DFT results

Mo$_{3}$NbS$_{8}$ [Imm2] (uniaxial strain ∥ [100]: -1.6%) was studied in DFT-LDA, where its V/N equals 16.9 Å3/atom. Na$_{5}$SbF$_{2}$ [P4/mmm] (at 12 GPa) was studied in DFT-LDA, where its V/N equals 15.6 Å3/atom.